DFT results

Compound; Case; Theory; Remark; Result
(100) face of Si0.5Ge0.5 with a dimer reconstruction of 2×1 periodicity and one chemisorbed chlorine per dimer atom; one impact of a neutral 25 eV Ne atom, incident along the surface normal, aim point 0.1 Å from the topmost Si, trajectory 0.64 Å from Cl (1.9 Å above the top) and 0.10 Å from a top Si, T = 0 K, depth measured down from the topmost host atom (negative above); r2SCAN molecular dynamics; one trajectory, not a mean; "gain in potential energy (at 29.4 fs) 2.07 eV; gain in potential energy (at 38.6 fs) 6.75 eV; gain in potential energy (at 64.1 fs) 7.93 eV; gain in potential energy (at 87.1 fs) 9.90 eV; gain in potential energy (at 99 fs) 9.78 eV; gain in potential energy (at 122.6 fs) 15.44 eV"
bare Si(100), with buckled dimers (p(2×2)); one impact of a neutral 25 eV F atom, incident along the normal, aimed at a point 0.1 Å from the highest Si atom, on a line that passes 0.10 Å from Si at the top and 1.82 Å from Si 1.4 Å below the top, slab at 0 K, depths below the host's highest atom, negative above it; r2SCAN molecular dynamics; "the pseudopotentials make the closest collision's repulsion too low; one trajectory, not a mean"; "gain in potential energy (at 0.6 fs) -0.95 eV; gain in potential energy (at 4.4 fs) -1.67 eV; gain in potential energy (at 8.2 fs) -3.58 eV; gain in potential energy (at 11.8 fs) -4.09 eV; gain in potential energy (at 21.2 fs) -3.08 eV; gain in potential energy (at 39.8 fs) 8.24 eV"
hydroxylated α-Al2O3(0001), with 15.3 bridging OH per nm², then modified (added HF: 0.7 per nm²); recoil ejection of F from the surface, one trajectory with 9.583 eV imparted along the outward normal to F lying 3.22 Å below the uppermost atom and held to the surface by 2 F-Al bonds, 1.37 nm² surface cell at 0 K; r2SCAN molecular dynamics; -; "gain in potential energy (at 46.32 fs) 5.16 eV; gain in potential energy (at 53.54 fs) 5.39 eV"
clean amorphous HfO2 after addition of HBr at 7.5 nm⁻²; recoil ejection of Br from the surface, kick along the outward normal to the Br atom, which has no covalent bonds to the surface and lies 2.23 Å below the highest atom, 1.19 nm² cell at 0 K, one trajectory after a recoil of 5.44 eV; r2SCAN molecular dynamics; a learned potential made the glass; "gain in potential energy (at 14.8 fs) 0.31 eV; gain in potential energy (at 29.8 fs) 0.87 eV; gain in potential energy (at 44.8 fs) 1.45 eV; gain in potential energy (at 61.3 fs) 1.99 eV; gain in potential energy (at 79.3 fs) 2.48 eV; gain in potential energy (at 98.8 fs) 2.87 eV"